First-principles data

| Crystal | Space group | System | Theory | Remark | Isotropic ²⁷Al HFCC [MHz] | Axial part b of the aluminum-27 hyperfine interaction (A∥ = A_iso + 2b) [MHz] |
|---|---|---|---|---|---|---|
| α-aluminium oxide | R3̄c, no. 167 | complex of substitutional magnesium on the aluminum site and substitutional nitrogen on the oxygen site, charge +3, spin 1/2, about C1 symmetry, nucleus: Al with 5 O at 1.73 to 1.92 Å, 2.34 Å from the atom with the most spin | HSE06 hybrid DFT | the isotropic part lacks core polarization | -3.32 | 1.13 |
| wurtzite aluminum nitride | - | complex of substitutional magnesium on the aluminum site and substitutional titanium on the aluminum site, charge +1, spin 1/2, about Cs symmetry, nucleus: Al with 4 N at 1.87 to 1.91 Å, 1.91 Å from the atom with the most spin, mean of 2 alike | r2SCAN on HSE06 geometries | the isotropic part lacks core polarization | -22.5 | 0.64 |